Calculated properties

K + Sn system (two neutral atoms in free space), lowest electronic state found, positive if the Sn end is positive by scalar-relativistic r2SCAN -> dipole moment (1.2 Å apart) -6.40 D, dipole moment (1.3 Å apart) -6.72 D, dipole moment (1.4 Å apart) -6.85 D, dipole moment (1.5 Å apart) -6.88 D, dipole moment (1.6 Å apart) -6.86 D, dipole moment (1.8 Å apart) -6.80 D
otherwise hydrogen-covered (000-1) face of 4H-SiC with bilayer steps, reaction SiH3* → SiH2* + H* (decomposition of an adsorbed fragment; the group's H moves to a surface Si atom that is two bonds from its site) at two neighbouring atoms of a step's edge (Si-SiH3 and bare Si), 2.62 nm² cell by r2SCAN+rVV10 -> zero-point correction to the activation barrier -0.10 eV, zero-point correction to the reaction energy -0.02 eV
amorphous phase of Si2N2O, reaction Si-O + HCl → Si-Cl + H-O of one molecule with one Si-O bond, at one 1.63 Å bond picked for a low transition state and for a low product, with the attacked Si bonded to 3 O and 1 N, and the leaving O to 2 Si at an angle of 120° to the bond, with the molecule beside it, before it reacts by r2SCAN+rVV10 (remark: a learned potential made the glass) -> distance from the attacked Si to the leaving O 1.62 Å, distance from the attacked Si to the molecule's Cl 3.28 Å, distance from the molecule's Cl to the transferred H 1.32 Å, distance from the leaving O to the transferred H 2.91 Å
wurtzite GaN in P63mc, P on N's site next to interstitial F, charge +3, atom: P with 2 N at 1.71 to 1.79 Å and 3 Ga at 2.15 to 2.59 Å, part of the defect by r2SCAN ΔSCF (remark: such values missed their lab check, which had only other elements) -> core-level P 2p binding-energy shift (relative to P on Ga's site at charge +2) -2.68 eV, initial-state part of the P 2p shift (relative to P on Ga's site at charge +2) -2.36 eV, final-state (screening) part of the P 2p shift (relative to P on Ga's site at charge +2) -0.32 eV
pristine surface of amorphous InGaZnO4, C atom (in C6H18N3Si; bonded to 3 H and N; C-N 1.45 Å; one of 5 alike) of reacted SiH(NMe2)3 (split into C6H18N3Si (on O and Zn) and H (on Ga)), coverage 0.86 per nm² by PBEsol ΔSCF on r2SCAN+rVV10 geometries (remark: its lab check passed, but had no case like this; one small patch, and a learned potential made the glass; other products may be lower) -> core-level C 1s binding energy (from the vacuum level of the adsorbate-free surface, calibrated to one measured line) 291.71 eV
amorphous SiO2 structure of typical density obtained via bond-switching moves, reaction Si-O + NH3 → Si-NH2 + H-O of one molecule with one Si-O bond, at one 1.62 Å bond picked as typical, with the attacked Si bonded to 4 O, and the leaving O to 2 Si at an angle of 157° to the bond by transition-state theory on r2SCAN+rVV10 (remark: not checked against measurements; the glass is a bond-switching model; may be several orders of magnitude too high; no tunnelling or back reaction) -> log10 of the rate constant in s⁻¹ (once the molecule is beside the bond, 25 °C) -24.6, log10 of the rate per bond in s⁻¹ (in equilibrium with the gas at 1 bar, 25 °C) -29.3
P42/nmc tetragonal Hf0.5Zr0.5O2, Mg on 3.12% of cation sites, compensating O vacancies on 1.56% of O sites, clamped to the polar phase's (111) plane at +3% biaxial strain, in its own lowest orientation, one quasi-random Zr16Hf15MgO63 cell by r2SCAN+rVV10 (remark: the tetragonal cell is distorted, and is tetragonal only on average) -> volume per cation site 34.08 Å³, mean in-plane stress (positive if tensile) 4.3 GPa
In-Ga-Zn oxide (amorphous, 2:1:3 metal atomic ratio), Zn atom (bonded to 4 O; to 5 O without the defect; 3.77 Å from the defect) at interstitial H (charge +1; as a hydroxyl; nearest metals Zn at 2.3 Å, In at 2.3 Å, Zn at 2.4 Å, Ga at 2.7 Å and Zn at 3.0 Å) by r2SCAN meta-GGA (remark: not checked against measurements; a learned potential made the glass; without the cell's charged background, about 0.2 eV higher per unit of positive charge; with the core hole its sign may differ) -> initial-state Zn 1s binding-energy shift (relative to its element's mean in the defect-free film) -0.37 eV, initial-state Zn 1s binding-energy shift (relative to the same atom without the defect) 0.05 eV